Simulation summary

When cyclo[CH$_{2}$CH$_{2}$CH$_{2}$CH$_{2}$CH$_{2}$CH$_{2}$CH$_{2}$CH$_{2}$]* on Ir(211) is calculated with detailed balance with unit sticking on r²SCAN+rVV10//rev-vdW-DF2 (remark: the same calculation in rev-vdW-DF2 missed its lab check on binding energies), the log₁₀ of the desorption rate coefficient in s⁻¹ at 200 °C is 3.2, the log₁₀ of the desorption rate coefficient in s⁻¹ at 300 °C is 5.5 and the log₁₀ of the desorption rate coefficient in s⁻¹ at 400 °C is 7.1.

When HCN(ads) on TiSi$_{2}$(021) (C49 structure, Si termination, a < c < b) is calculated with detailed balance with unit sticking on optB88-vdW//rev-vdW-DF2 (remark: the same calculation in rev-vdW-DF2 missed its lab check on binding energies), the log₁₀ of the desorption rate coefficient in s⁻¹ at 200 °C is -2.6, the log₁₀ of the desorption rate coefficient in s⁻¹ at 300 °C is 0.8 and the log₁₀ of the desorption rate coefficient in s⁻¹ at 400 °C is 3.2.

When CO$_{2}$ on (010)-oriented NiSi with a mixed Ni/Si terminating layer (crystal axes chosen so that b < a < c) is calculated with detailed balance with unit sticking on rev-vdW-DF2 (remark: this method missed its lab check on binding energies), the log₁₀ of the desorption rate coefficient in s⁻¹ at 200 °C is 5.3, the log₁₀ of the desorption rate coefficient in s⁻¹ at 300 °C is 7.2 and the log₁₀ of the desorption rate coefficient in s⁻¹ at 400 °C is 8.5.

When Al(CH$_{3}$)F$_{2}$ on Ru(0001) is calculated with detailed balance with unit sticking on rev-vdW-DF2 (remark: this method missed its lab check on binding energies; some starts fell apart, so it may be short-lived), the log₁₀ of the desorption rate coefficient in s⁻¹ at 200 °C is 2.7, the log₁₀ of the desorption rate coefficient in s⁻¹ at 300 °C is 5.1 and the log₁₀ of the desorption rate coefficient in s⁻¹ at 400 °C is 6.8.

When Al(acac)I2 on the Al/Co-terminated CoAl(110) surface (acac: acetylacetonate) is calculated with detailed balance with unit sticking on rev-vdW-DF2 (remark: this method missed its lab check on binding energies; an adsorbate has partly split; some starts fell apart, so it may be short-lived), the log₁₀ of the desorption rate coefficient in s⁻¹ at 200 °C is -17.1, the log₁₀ of the desorption rate coefficient in s⁻¹ at 300 °C is -11.0 and the log₁₀ of the desorption rate coefficient in s⁻¹ at 400 °C is -6.7.

When CH$_{4}$ on Al/Ir-terminated IrAl(110) is calculated with detailed balance with unit sticking on optB88-vdW//rev-vdW-DF2 (remark: the same calculation in rev-vdW-DF2 missed its lab check on binding energies), the log₁₀ of the desorption rate coefficient in s⁻¹ at 200 °C is 11.2, the log₁₀ of the desorption rate coefficient in s⁻¹ at 300 °C is 11.3 and the log₁₀ of the desorption rate coefficient in s⁻¹ at 400 °C is 11.4.

When SiCl$_{2}$ on Rh(111) is calculated with detailed balance with unit sticking on optB88-vdW//rev-vdW-DF2 (remark: the same calculation in rev-vdW-DF2 missed its lab check on binding energies), the log₁₀ of the desorption rate coefficient in s⁻¹ at 200 °C is -17.8, the log₁₀ of the desorption rate coefficient in s⁻¹ at 300 °C is -11.8 and the log₁₀ of the desorption rate coefficient in s⁻¹ at 400 °C is -7.6.

We ran detailed balance with unit sticking on optB88-vdW//rev-vdW-DF2 on H$_{2}$O on Co/Si-terminated CoSi(100) (remark: the same calculation in rev-vdW-DF2 missed its lab check on binding energies) and found that its log₁₀ of the desorption rate coefficient in s⁻¹ at 200 °C is 9.1, its log₁₀ of the desorption rate coefficient in s⁻¹ at 300 °C is 10.1 and its log₁₀ of the desorption rate coefficient in s⁻¹ at 400 °C is 10.8.

When Al(N(CH3)2)F2 adsorbed on Al-terminated Al3Ti(110) is calculated with detailed balance with unit sticking on rev-vdW-DF2 (remark: this method missed its lab check on binding energies), the log₁₀ of the desorption rate coefficient in s⁻¹ at 200 °C is -7.6, the log₁₀ of the desorption rate coefficient in s⁻¹ at 300 °C is -3.1 and the log₁₀ of the desorption rate coefficient in s⁻¹ at 400 °C is 0.0.

When SiBr2 adsorbed on Si-terminated Mo5Si3(110) is calculated with detailed balance with unit sticking on RPBE//rev-vdW-DF2 (remark: the same calculation in rev-vdW-DF2 missed its lab check on binding energies), the log₁₀ of the desorption rate coefficient in s⁻¹ at 200 °C is -1.2, the log₁₀ of the desorption rate coefficient in s⁻¹ at 300 °C is 2.0 and the log₁₀ of the desorption rate coefficient in s⁻¹ at 400 °C is 4.2.

We ran detailed balance with unit sticking on optB88-vdW//rev-vdW-DF2 on AlH2I adsorbed on Al/Sc-terminated Al3Sc(111) (remark: the same calculation in rev-vdW-DF2 missed its lab check on binding energies; some starts fell apart, so it may be short-lived) and found that its log₁₀ of the desorption rate coefficient in s⁻¹ at 200 °C is -2.7, its log₁₀ of the desorption rate coefficient in s⁻¹ at 300 °C is 0.7 and its log₁₀ of the desorption rate coefficient in s⁻¹ at 400 °C is 3.0.

We ran detailed balance with unit sticking on r²SCAN+rVV10//rev-vdW-DF2 on AlHCl$_{2}$ on Cu(111) (remark: the same calculation in rev-vdW-DF2 missed its lab check on binding energies) and found that its log₁₀ of the desorption rate coefficient in s⁻¹ at 200 °C is -2.9, its log₁₀ of the desorption rate coefficient in s⁻¹ at 300 °C is 0.4 and its log₁₀ of the desorption rate coefficient in s⁻¹ at 400 °C is 2.7.

When CH$_{2}$CHCCH adsorbed on the (110) facet of tetragonal-phase MoSi$_{2}$ terminated by molybdenum and silicon is calculated with detailed balance with unit sticking on optB88-vdW//rev-vdW-DF2 (remark: the same calculation in rev-vdW-DF2 missed its lab check on binding energies), the log₁₀ of the desorption rate coefficient in s⁻¹ at 200 °C is -14.1, the log₁₀ of the desorption rate coefficient in s⁻¹ at 300 °C is -8.2 and the log₁₀ of the desorption rate coefficient in s⁻¹ at 400 °C is -4.0.

We ran detailed balance with unit sticking on RPBE//rev-vdW-DF2 on RuF5 adsorbed on Al-terminated RuAl(100) (remark: the same calculation in rev-vdW-DF2 missed its lab check on binding energies) and found that its log₁₀ of the desorption rate coefficient in s⁻¹ at 200 °C is -63.4, its log₁₀ of the desorption rate coefficient in s⁻¹ at 300 °C is -49.1 and its log₁₀ of the desorption rate coefficient in s⁻¹ at 400 °C is -39.1.

When adsorbed AlH$_{2}$(acac) on the mixed Al/Rh-terminated RhAl(110) surface (acac: acetylacetonate) is calculated with detailed balance with unit sticking on RPBE//rev-vdW-DF2 (remark: the same calculation in rev-vdW-DF2 missed its lab check on binding energies), the log₁₀ of the desorption rate coefficient in s⁻¹ at 200 °C is -6.1, the log₁₀ of the desorption rate coefficient in s⁻¹ at 300 °C is -1.9 and the log₁₀ of the desorption rate coefficient in s⁻¹ at 400 °C is 0.9.

We ran detailed balance with unit sticking on rev-vdW-DF2 on Ta(CH$_{3}$O)$_{5}$ adsorbed on the Al-terminated Al$_{3}$Ta(110) surface (remark: this method missed its lab check on binding energies; some starts fell apart, so it may be short-lived) and found that its log₁₀ of the desorption rate coefficient in s⁻¹ at 200 °C is -14.8, its log₁₀ of the desorption rate coefficient in s⁻¹ at 300 °C is -8.7 and its log₁₀ of the desorption rate coefficient in s⁻¹ at 400 °C is -4.4.